Simulation summary

Compound	Space group	System	Method	Work function [eV]
V4WRu	-	slab model of the (110) surface, ~8 Å thick	DFT (PBEsol)	4.79
Ti5V3C2N2	Cm	(010) surface, 10.2 Å film	DFT (r2SCAN)	3.88
CaPt2Ga2	I4/mmm	(100) surface, 6.1 Å film	HSEsol	3.90
Ni3Ge	-	slab model of the (100) surface, thickness ≈ 9 Å, Ru substituted for the outermost Ni	DFT (PBEsol)	4.93
Ca3Mg4Sc	P4/mmm, tetragonal	(110) surface, 10.7 Å thick	hybrid DFT (HSE06)	3.25
ScAu5	P-62m, hexagonal	(10-10) surface, 8.6 Å thick	WC	4.78
Ir3Si2	P-3m1, trigonal	(11-20) surface, 4.0 Å thick	HSE12	5.17
NbGe	-	slab model of the (001) surface, ~10 Å thick	DFT (r2SCAN)	4.08